Calculated properties

amorphous HfO₂ with 6.7 OH per 100 Å² of surface, reaction MoOCl4 → MoOCl3* + Cl*, lateral cell area 1.19 nm², under 10 Pa of gas by transition-state theory on HSE06-D3(BJ)//r2SCAN+rVV10 (remark: r2SCAN+rVV10 missed its lab check on sticking probabilities; a lower path may exist; a proton moves first, over the path's highest saddle; includes a rearrangement of the surface; one patch of a glass that a learned potential made; other bonds change too) => log10 of the net rate per site in s⁻¹, ignoring competing reactions (150 °C) 3.6, log10 of the net rate per site in s⁻¹, ignoring competing reactions (250 °C) 3.0, log10 of the net rate per site in s⁻¹, ignoring competing reactions (350 °C) 2.5, log10 of the net rate per site in s⁻¹, ignoring competing reactions (450 °C) 2.1